Q: What does B3LYP give for trigonal GaIn3Se3S (space group P3m1, No. 156) ((0001) biaxial strain, ε∥ = -4.5%, ε⊥ = 0)?
A: The computed direct band gap is 2.323 eV.